Simulation summary

compound & space group & theory & mean electron mass [electron masses] \\
\hline
Ca2As3 & P2/c & r²SCAN & 0.36 \\
CsMgNiCl6 & C2 & r2SCAN+U+rVV10 & 6.40 \\
K2Zn2TeO6 & C2/m & r²SCAN & 0.43 \\
C12H12Cl3FN4O3S & P1 & r2SCAN+rVV10 & 8.40 \\
PuSI & Pmmn & r2SCAN+rVV10 & 5.80 \\
GaTiV2O6 & R3 & r2SCAN+U & 6.10 \\
AgInF4 & P21/c & r²SCAN & 0.48 \\
(HCl)2(Cl2) & Cm & r2SCAN+rVV10 & 6.40 \\
Na2CoAuO4 & Amm2 & r2SCAN+U & 2.10 \\
Ca2Zn2P3 & C2/m & r²SCAN & 0.49 \\
NpZrN2Te & P21/m & r²SCAN & 6.80 \\
C18H4F4N4S4 & P-1 & r2SCAN+rVV10 & 4.50 \\
Li2CuPa2S6 & C2/m & r²SCAN & 7.90 \\
GeSF2 & Pnna & r2SCAN+rVV10 & 0.55 \\
CdGaCl5 & C2/c & r2SCAN+rVV10 & 0.42 \\
AgRhSnS4 & Imma & r²SCAN & 0.37 \\
teepleite (Na2[B(OH)4]Cl) & - & r²SCAN & 0.50 \\
RaB12H12 & P31c & r²SCAN & 0.59 \\
Na3Sc3CrO8 & R-3m & r2SCAN+U & 16.00 \\
SnGeS4 & C2/m & r2SCAN+rVV10 & 0.57 \\
Sr2BeGe2O7 & P-421m & r²SCAN & 0.45 \\
C9H10NO9Sm & P-1 & r2SCAN+rVV10 & 20.00 \\
Rb2Pd3Se4 & Fddd & r2SCAN+rVV10 & 0.90 \\
BaCoSbO5 & C2/c & r2SCAN+U & 12.00 \\
AgIrTe2 & R-3m & r2SCAN+rVV10 & 0.26 \\
LiYOTe & P4/nmm & r²SCAN & 1.00 \\
HgRuF6 & P-1 & r²SCAN & 2.50 \\
Li3Ca2TaSe6 & C2/m & r²SCAN & 0.98 \\
Sc2S2BrCl & Pmm2 & r2SCAN+rVV10 & 1.90 \\
manganese chromate & C2/m & r2SCAN+U & 4.30 \\
Mg2CdSe3 & Cc & r2SCAN+rVV10 & 0.20 \\
SmBi2O4Cl & P4/mmm & r²SCAN & 0.30 \\